CsRbCdMg2O4 [#8] / PBEsol / total (electronic + ionic) dielectric constant: 14.1
Cd7S5Te2 [#160] / r2SCAN / lowest zone-centre optic mode frequency (negative when imaginary): 17.84 cm⁻¹ / isotropic average of the lattice thermal conductivity tensor at 300 K: 3.837 W/m-K / lattice contribution to the thermal conductivity normal to the c axis at 300 K: 4.414 W/m-K / mean κ_lat of the monoisotopic crystal at T = 300 K: 3.920 W/m-K